First-principles data

wurtzite GaN with Lu on 8.33% of the cation sites ((0001) film at -2% biaxial strain, one quasi-random Ga44Lu4N48 cell) was studied in DFT-r2SCAN (remark: not checked against measurements), where its ε⊥(0) relative to c at fixed strain equals 9.42 and its static dielectric constant along c at fixed strain equals 10.80.
Within rev-vdW-DF2, the reaction Mo((CH3)3CN)2(HN(CH3)2)N* → Mo((CH3)3CN)2N* + HN(CH3)2* on Mo/N-terminated β-Mo2N(001) (remark: this method puts whole depositions too far uphill; the program warned about an electronic state) is found to have a reaction energy for separately adsorbed reactants and products of -0.75 eV.